DFT results

Compound  Space group  Case  Theory  Work function [eV]
cubic Ni$_{2}$AuSn intermetallic  Fm-3m  (110) surface, d$_{slab}$ = 6.5 Å  DFT (PBE)  4.86